{"compound": "the gas-phase dissociative electron attachment e⁻ + FeI2(CO) → FeI(CO) + I⁻", "method": "CCSD(T)//ωB97X-D3(BJ)", "remark": "not checked against measurements", "minimum energy thermochemically required for the reaction at 0 K [eV]": -0.71}
{"compound": "gas-phase dissociative electron attachment e⁻ + CF3OCF=CF2 → CF3O⁻ + C2F3", "system": "parent molecule: perfluoro(methyl vinyl ether)", "method": "ωB97M-V//ωB97X-D3(BJ)", "remark": "not checked against measurements", "minimum energy thermochemically required for the reaction at 0 K [eV]": 0.37}
{"compound": "the gas-phase ion-pair formation e⁻ + In(CH2SiMe3)Cl2 → InCl2⁻ + CH2SiMe3⁺ (rearranged) + e⁻", "method": "B2GP-PLYP-D3(BJ)//ωB97X-D3(BJ)", "remark": "not checked against measurements", "minimum energy thermochemically required for the reaction at 0 K [eV]": 5.90}
{"compound": "dissociative ionization of gas-phase CFClI by electron impact to give CFI⁺ + Cl + 2e⁻", "method": "ωB97M-V//ωB97X-D3(BJ)", "remark": "not checked against measurements", "minimum energy thermochemically required for the reaction at 0 K [eV]": 12.04}
{"compound": "the gas-phase ion-pair formation e⁻ + ZnMe(NC4H8) → Zn(NC4H8)⁺ + CH3⁻ + e⁻", "system": "ligand: pyrrolidino", "method": "B2GP-PLYP-D3(BJ)//ωB97X-D3(BJ)", "remark": "not checked against measurements", "minimum energy thermochemically required for the reaction at 0 K [eV]": 10.22}
{"compound": "reaction Ge(CF3)(g) + e⁻ → Ge⁺(g) + CF3⁻(g) + e⁻", "method": "r2SCAN-D4//ωB97X-D3(BJ)", "remark": "not checked against measurements", "minimum energy thermochemically required for the reaction at 0 K [eV]": 8.90}
{"compound": "dissociative ionization of gas-phase SiCl2(AsH3) by electron impact to give SiCl(AsH3)⁺ + Cl + 2e⁻", "method": "CCSD(T)//ωB97X-D3(BJ)", "remark": "not checked against measurements", "minimum energy thermochemically required for the reaction at 0 K [eV]": 10.71}
{"compound": "gas-phase dissociative electron attachment e⁻ + Hhfac → CF3C(OH)CHCO⁻ (rearranged) + CF3", "system": "parent molecule: hexafluoroacetylacetone (enol)", "method": "PBE0-D3(BJ)//ωB97X-D3(BJ)", "remark": "not checked against measurements", "minimum energy thermochemically required for the reaction at 0 K [eV]": 0.13}
{"compound": "gas-phase dissociative electron attachment e⁻ + WEtF5 → WF5⁻ + C2H5", "method": "r2SCAN-D4//ωB97X-D3(BJ)", "remark": "not checked against measurements", "minimum energy thermochemically required for the reaction at 0 K [eV]": -0.07}
{"compound": "the gas-phase dissociative ionization e⁻ + Ti(NH2)(NMe2) → Ti(NMe2) + NH2⁺ + 2 e⁻", "method": "PBE0-D3(BJ)//ωB97X-D3(BJ)", "remark": "not checked against measurements; a structure keeps a stray imaginary mode; a ground state's spin is unsure", "minimum energy thermochemically required for the reaction at 0 K [eV]": 15.06}
{"compound": "the gas-phase ion-pair formation e⁻ + HfCl(OH) → Hf(OH)⁺ + Cl⁻ + e⁻", "method": "B2GP-PLYP-D3(BJ)//ωB97X-D3(BJ)", "remark": "not checked against measurements; the spin-orbit correction may lower a closed shell slightly too much", "minimum energy thermochemically required for the reaction at 0 K [eV]": 8.17}
{"compound": "the gas-phase dissociative ionization e⁻ + PdCl2 → PdCl⁺ + Cl + 2 e⁻", "method": "PBE0-D3(BJ)//ωB97X-D3(BJ)", "remark": "not checked against measurements", "minimum energy thermochemically required for the reaction at 0 K [eV]": 12.04}
{"compound": "the gas-phase ion-pair formation e⁻ + AlMe2(acac) → AlMe2⁺ + acac⁻ + e⁻", "system": "acac: acetylacetonato", "method": "ωB97M-V//ωB97X-D3(BJ)", "remark": "not checked against measurements", "minimum energy thermochemically required for the reaction at 0 K [eV]": 9.27}
{"compound": "dissociative (e,2e) ionization of gas-phase Sb(SH)3 to SH⁺ and neutral Sb(SH)2", "method": "r2SCAN-D4//ωB97X-D3(BJ)", "remark": "not checked against measurements", "minimum energy thermochemically required for the reaction at 0 K [eV]": 12.85}
{"compound": "gas-phase dissociative electron attachment e⁻ + GeMe2(NMe2) → GeMe2⁻ + NMe2", "method": "B2GP-PLYP-D3(BJ)//ωB97X-D3(BJ)", "remark": "not checked against measurements", "minimum energy thermochemically required for the reaction at 0 K [eV]": 1.59}
{"compound": "gas-phase ion-pair formation e⁻ + HfCl3(acac) → HfCl3⁺ + acac⁻ + e⁻", "system": "acac: acetylacetonato", "method": "r2SCAN-D4//ωB97X-D3(BJ)", "remark": "not checked against measurements", "minimum energy thermochemically required for the reaction at 0 K [eV]": 10.57}
{"compound": "the gas-phase dissociative electron attachment e⁻ + RuCpEt → RuCp + C2H5⁻", "method": "PBE0-D3(BJ)//ωB97X-D3(BJ)", "remark": "not checked against measurements", "minimum energy thermochemically required for the reaction at 0 K [eV]": 3.43}
{"compound": "H atom elimination from AlH(NCO) upon gas-phase electron capture to leave the Al(NCO)⁻ anion", "method": "PBE0-D3(BJ)//ωB97X-D3(BJ)", "remark": "not checked against measurements", "minimum energy thermochemically required for the reaction at 0 K [eV]": 1.25}
{"compound": "dissociative ionization of gas-phase MoBr(CO)3 by electron impact to give Mo(CO)3⁺ + Br + 2e⁻", "method": "CCSD(T)//ωB97X-D3(BJ)", "remark": "not checked against measurements", "minimum energy thermochemically required for the reaction at 0 K [eV]": 11.11}
{"compound": "dissociative ionization of gas-phase YCl3(PH3) by electron impact to give YCl2(PH3)⁺ + Cl + 2e⁻", "method": "r2SCAN-D4//ωB97X-D3(BJ)", "remark": "not checked against measurements", "minimum energy thermochemically required for the reaction at 0 K [eV]": 11.24}
{"compound": "O atom elimination from TeO3 upon gas-phase electron capture to leave the TeO2⁻ anion", "method": "PBE0-D3(BJ)//ωB97X-D3(BJ)", "remark": "not checked against measurements", "minimum energy thermochemically required for the reaction at 0 K [eV]": -0.56}
{"compound": "the gas-phase dissociative electron attachment e⁻ + BH(NMe2)2 → B(NMe2)2⁻ + H", "method": "CCSD(T)//ωB97X-D3(BJ)", "remark": "not checked against measurements", "minimum energy thermochemically required for the reaction at 0 K [eV]": 4.50}
{"compound": "gas-phase dissociative attachment (e + AlH(OH) → OH⁻ + AlH)", "method": "r2SCAN-D4//ωB97X-D3(BJ)", "remark": "not checked against measurements", "minimum energy thermochemically required for the reaction at 0 K [eV]": 2.64}
{"compound": "gas-phase dissociative electron attachment e⁻ + ZrF2(NMe2)2 → ZrF2(NMe2) + NMe2⁻", "method": "PBE0-D3(BJ)//ωB97X-D3(BJ)", "remark": "not checked against measurements", "minimum energy thermochemically required for the reaction at 0 K [eV]": 3.22}